Compound; Symmetry; System; Method; Remark; Result
4H-carborundum; -; scandium at the silicon position next to phosphorus at the silicon position, 4H polytype, charge +1, spin 1/2, on the quasi-cubic site of Si and the quasi-cubic site of Si, about C1 symmetry, nucleus: P with 4 C at 1.75 to 1.83 Å, part of the defect, 5.14 Å from the atom with the most spin; DD-PBE0 on HSE06 geometries; -; integrated spin magnetization in the atom's Voronoi volume 0.000 electrons
rutile TiO2; P42/mnm; Ru on Ti's site, charge -1, spin 1/2, about D2h symmetry, nucleus: Ti with 6 O at 1.94 to 2.01 Å, 3.57 Å from the atom with the most spin, mean of 4 alike; DD-PBE0 on HSE06 geometries; -; integrated spin magnetization in the atom's Voronoi volume 0.009 electrons
hafnium dioxide (HfO2); Pca2_1; fluorine at the oxygen position next to carbon at the oxygen position, charge +2, spin 1/2, on the O site with 3 Hf at a mean 2.10 Å and the O site with 3 Hf at a mean 2.10 Å, about C1 symmetry, nucleus: Hf with 7 O at 2.04 to 2.21 Å and 1 C at 2.85 Å, 2.85 Å from the atom with the most spin; r²SCAN on HSE06 geometries; the electron may be partly the host's own; integrated spin magnetization in the atom's Voronoi volume 0.009 electrons
gallium monoarsenide (GaAs); -; chromium at the gallium position, charge 0, spin 3/2, about C3v symmetry, nucleus: Ga with 4 As at 2.44 to 2.45 Å, 4.1 Å from the atom with the most spin, mean of 3 alike; DFT-HSE06; -; "integrated spin magnetization in the atom's Voronoi volume 0.016 electrons; N_s↑ − N_s↓ in the atom's PAW sphere 0.008 electrons; l = 1 component of the spin population in the atom's PAW sphere 0.012 electrons; d contribution to the site's PAW-sphere spin magnetisation -0.001 electrons"
zinc-blende InP; F-43m; N on P's site next to a vacancy of P, charge 0, spin 1/2, about C1 symmetry, nucleus: In with 1 N at 2.25 Å and 2 P at 2.64 Å, with the most spin; PBEsol on HSE06 geometries; this charge is never the stable one; integrated spin magnetization in the atom's Voronoi volume 0.284 electrons
diamond (carbon); -; substitutional silicon impurity next to a substitutional sulfur impurity, charge -1, spin 1/2, about Cs symmetry, nucleus: Si with 3 C at 1.72 to 1.73 Å and 1 S at 1.93 Å, part of the defect, 2.73 Å from the atom with the most spin; DD-PBE0 on HSE06 geometries; -; integrated spin magnetization in the atom's Voronoi volume 0.012 electrons
gallium monophosphide (GaP); -; arsenic at the gallium position, charge -1, spin 1/2, about C3v symmetry, nucleus: P with 4 Ga at 2.36 Å, 5.91 Å from the atom with the most spin, mean of 6 alike; r²SCAN on HSE06 geometries; -; integrated spin magnetization in the atom's Voronoi volume 0.006 electrons
rutile tin(IV) oxide; -; cobalt at the tin position, charge -1, spin 2, about D2h symmetry, nucleus: Co with 6 O at 2.01 to 2.04 Å, part of the defect and with the most spin; r²SCAN on HSE06 geometries; -; integrated spin magnetization in the atom's Voronoi volume 3.113 electrons
alpha-aluminium oxide; -; iridium at an interstitial site, charge +2, spin 1/2, about Ci symmetry, nucleus: Ir with 6 O at 2.03 to 2.22 Å and 2 Al at 2.29 Å, part of the defect and with the most spin; PBEsol on HSE06 geometries; -; integrated spin magnetization in the atom's Voronoi volume 0.612 electrons
zircon-type hafnium(IV) silicate; -; nickel at the hafnium position, charge -1, spin 3/2, about Cs symmetry, nucleus: Si with 4 O at 1.62 Å, 2.82 Å from the atom with the most spin; DD-PBE0 on HSE06 geometries; -; integrated spin magnetization in the atom's Voronoi volume -0.001 electrons
monoclinic zirconium oxide; -; niobium at the zirconium position next to chlorine at the oxygen position, charge +1, spin 1/2, on the O site with 3 Zr at a mean 2.09 Å, about C1 symmetry, nucleus: Zr with 7 O at 2.04 to 2.26 Å, 3.35 Å from the atom with the most spin; DFT-HSE06; -; "integrated spin magnetization in the atom's Voronoi volume 0.006 electrons; N_s↑ − N_s↓ in the atom's PAW sphere 0.002 electrons; d contribution to the site's PAW-sphere spin magnetisation 0.004 electrons"
zinc-blende SiGe; F-43m; Ga on Si's site next to interstitial H, an ordered alloy, charge -1, spin 1/2, about Cs symmetry, nucleus: Ge with 1 H at 1.72 Å, 2 Si at 2.36 Å and 1 Ga at 2.40 Å, 3.29 Å from the atom with the most spin; r²SCAN on HSE06 geometries; "this charge is never the stable one; probably depends on the cell's size"; integrated spin magnetization in the atom's Voronoi volume 0.128 electrons